formula & symmetry & case & method & 50% quantile of the κ_L-weighted phonon frequency distribution [cm-1] & 90% quantile of the κ_L-weighted phonon frequency distribution [cm-1] \\
\hline
neodymium oxytelluride (Nd2O2Te) & I4/mmm, #139 & 300 K & DFT (r2SCAN) & 74 & 381 \\
beta-hafnium nitride bromide & - & 300 K & r2SCAN+rVV10 & 80 & 150 \\
Ba3TeSe2 & P-3m1 & at 300 K & r2SCAN+rVV10 & 52 & 88 \\
Ca2Ba3Si2N6 & C2/c, #15 & 300 K & DFT (r2SCAN) & 48 & 197 \\
CuS2F & C2221, #20 & 300 K & r2SCAN+rVV10 & 48 & 192 \\
Hf2La2O5Se2 & I4/mmm, #139 & 300 K & DFT (r2SCAN) & 59 & 197 \\
uranium oxytribromide (UOBr3) & P42/mnm, #136 & 300 K & r2SCAN+rVV10 & 119 & 542 \\
Ti2Ba5N6 & P-1, #2 & 600 K & DFT (r2SCAN) & 39 & 381 \\
brannerite-type cadmium metavanadate & - & 600 K & DFT (r2SCAN) & 119 & 670 \\
manganese orthotellurate (Mn3TeO6) & R-3, #148 & 300 K & r2SCAN+U & 62 & 139 \\
GdTlS2 & R-3m, #166 & 300 K & r2SCAN+rVV10 & 62 & 127 \\
RhPTe & Pbca, #61 & 300 K & DFT (r2SCAN) & 74 & 120 \\